Computed values

[r2SCAN] VNaH4 (P2_1/m, monoclinic) (remark: the magnetic order is undecided): maximum on-site magnetic moment = 1.33 μ_B, volume magnetization μ0M = 0.49 T, Fermi-level spin polarization magnitude = 100 %, energy advantage of parallel spin alignment over the best alternative arrangement = 0.0 meV per magnetic atom